Computed values

r2SCAN gives hexagonal GaLuO$_3$ [P6$_3$/mmc, no. 194] (gap: HSE06, wavelength: 589, thickness: 500) a theoretical Kane energy at the minimum direct band gap of 2.04 eV.
r2SCAN predicts that TlLu2AsSe2 [P-3m1] (gap: HSE06, wavelength: 589, thickness: 500) has a theoretical Kane energy at the minimum direct band gap of 1.84 eV.
r2SCAN+U predicts that orthorhombic Fe$_3$Li$_5$O$_8$ [F222, no. 22] (gap: HSE06, wavelength: 589, thickness: 500) has a theoretical Kane energy at the minimum direct band gap of 0.02 eV.
PBE gives monoclinic LuO$_3$Pm [Cm, no. 8] (gap: HSE06, wavelength: 589, thickness: 500) (remark: 4f levels left out) a theoretical Kane energy at the minimum direct band gap of 0.77 eV.
r2SCAN+rVV10 gives monoclinic As$_3$HSi$_5$ [C2/m, no. 12] (gap: G0W0, wavelength: 589, thickness: 500) a theoretical Kane energy at the minimum direct band gap of 0.21 eV.
r2SCAN gives triclinic Bi$_2$O$_7$Si$_2$ [P-1, no. 2] (gap: HSE06, wavelength: 589, thickness: 500) a theoretical Kane energy at the minimum direct band gap of 0.20 eV.
r2SCAN gives NaBaH3 [I4/mcm] (gap: HSE06, wavelength: 589, thickness: 500) a theoretical Kane energy at the minimum direct band gap of 0.00 eV.
r2SCAN+rVV10 gives orthorhombic GaLi$_3$P$_2$ [Cmce, no. 64] (gap: HSE06, wavelength: 589, thickness: 500) a theoretical Kane energy at the minimum direct band gap of 0.00 eV.
r2SCAN predicts that monoclinic Ge$_2$K$_2$O$_7$Sn [C2/c, no. 15] (gap: HSE06, wavelength: 589, thickness: 500) has a theoretical Kane energy at the minimum direct band gap of 0.77 eV.
r2SCAN gives triclinic BiF$_6$Li$_3$ [P-1, no. 2] (gap: HSE06, wavelength: 589, thickness: 500) a theoretical Kane energy at the minimum direct band gap of 0.00 eV.
r2SCAN+rVV10 gives Eu2H3S3Cl [Pm] (gap: HSE06, wavelength: 589, thickness: 500) a theoretical Kane energy at the minimum direct band gap of 0.05 eV.
r2SCAN predicts that orthorhombic As$_2$Ba$_2$Zn [Ibam, no. 72] (gap: G0W0, wavelength: 589, thickness: 500) has a theoretical Kane energy at the minimum direct band gap of 0.99 eV.